DFT results

According to HSE06, an iron dopant on a zinc site (FeZn) in Zn$_8$Se$_7$S (F-43m) (crystallographic site 16e, x/a = 0.62, y/b = 0.62, z/c = 0.62) has an emission linewidth at 300 K for electron capture by the +1 charge state of 0.30 eV.